DFT results

With r2SCAN, we obtain for an O atom (bonded to 4 In; 2.36 Å from the defect) at an O vacancy with one H 2.9 Å away (charge -1; as H on metal; the missing O was bonded to 2 In, 1 Ga and 1 Zn; the metals nearest to the vacant site are In at 1.4 Å, Ga at 1.7 Å, In at 2.5 Å, Zn at 2.5 Å and In at 3.6 Å) in In-Ga-Zn oxide (amorphous, 3:1:1 metal atomic ratio) (remark: not checked against measurements; a learned potential made the glass; metals trap two of the electrons, and in HSE06 such forms are almost never as stable as charge +1; without the cell's charged background, about 0.2 eV higher per unit of positive charge; with the core hole its sign may differ) an initial-state O 1s binding energy relative to the average for oxygen in the defect-free film of -0.11 eV and an O 1s binding energy shift without final-state effects, relative to the same atom in the absence of the defect of -0.19 eV. Calculations on an O atom (bonded to 3 Ga; 3.69 Å from the defect) (the higher in shift of 2 such) at interstitial H (charge -1; as H on metal; nearest metals Ga at 1.5 Å, Ga at 2.6 Å, Ga at 3.4 Å, Ga at 3.4 Å and Ga at 3.5 Å) in amorphous Ga2O3 with r2SCAN (remark: not checked against measurements; a learned potential made the glass; usually not the lowest form at this charge; without the cell's charged background, about 0.2 eV higher per unit of positive charge; with the core hole its sign may differ) yield an initial-state O 1s binding energy relative to the average for oxygen in the defect-free film of -0.11 eV and an O 1s binding energy shift without final-state effects, relative to the same atom in the absence of the defect of -0.03 eV. Calculations on an O atom (bonded to 4 In; 3.11 Å from the defect) at interstitial H (charge -1; as H on metal; nearest metals Zn at 1.8 Å, In at 1.9 Å, Ga at 2.6 Å, Ga at 3.0 Å and In at 3.0 Å) in amorphous In-Ga-Zn oxide (In:Ga:Zn = 3:2:1) with r2SCAN (remark: not checked against measurements; a learned potential made the glass; usually not the lowest form at this charge; without the cell's charged background, about 0.2 eV higher per unit of positive charge; with the core hole its sign may differ) yield an initial-state O 1s binding energy relative to the average for oxygen in the defect-free film of -0.07 eV and an O 1s binding energy shift without final-state effects, relative to the same atom in the absence of the defect of -0.07 eV. With r2SCAN, we obtain for an O atom (bonded to 1 Ga and 3 Zn; 3.43 Å from the defect) at an O vacancy with one H 3.4 Å away (charge -1; as H on metal; the missing O was bonded to 3 In and 1 Ga; the metals nearest to the vacant site are Ga at 1.5 Å, Zn at 1.9 Å, Ga at 2.2 Å, Zn at 3.2 Å and Ga at 3.3 Å) in glassy InGaZnO4 (remark: not checked against measurements; a learned potential made the glass; metals trap two of the electrons, and in HSE06 such forms are almost never as stable as charge +1; without the cell's charged background, about 0.2 eV higher per unit of positive charge; with the core hole its sign may differ) an initial-state O 1s binding energy relative to the average for oxygen in the defect-free film of -0.30 eV and an O 1s binding energy shift without final-state effects, relative to the same atom in the absence of the defect of -0.26 eV.